DFT results

Q: What does HISS give for V_O–H complex near the a-Al₂O₃/a-InGaZnO₄ interface (2.0 Å into the amorphous Al2O3 from interface 1) (remark: one site in one model; a metastable level in HSE06; the passivant doesn't stay bonded at the defect; its depth differs with its charge; the same calculation in HSE06 missed its lab check)?
A: The +2/+1 trap level above the valence band edge of amorphous InGaZnO₄ is 2.37 eV.

Task: estimate the TASK result for missing O atom with S added, near the boundary of amorphous SiO₂ on amorphous InGaZnO₄ (model 2) (6.6 Å into the amorphous InGaZnO4 from interface 1) (remark: one site in one model; a metastable level in HSE06; the same calculation in HSE06 missed its lab check).
Answer: +2/+1 trap level above the valence band edge of amorphous InGaZnO₄ 1.20 eV